DFT results

WHfTiVO8 (#3); PBEsol (remark: doubtful: the cell and its end members may not have kept one structure); energy of mixing from WTi2VO8 and WHf2VO8 in the C222 structure 5.099 meV/atom